[ωB97M-V//ωB97X-D3(BJ)] gaseous AlOCl2, name: dichlorooxoaluminium: O 2p character of the vertically ionized orbital = 93 %, rms radius of the orbital vacated by ionization without geometry relaxation = 1.0 angstrom
[ωB97M-V//ωB97X-D3(BJ)] gaseous SiH3(OtBu), name: (tert-butoxy)silane: O 2p character of the vertically ionized orbital = 54 %, C 2p character of the vertically ionized orbital = 22 %, H 1s character of the vertically ionized orbital = 20 %, rms radius of the orbital vacated by ionization without geometry relaxation = 1.8 angstrom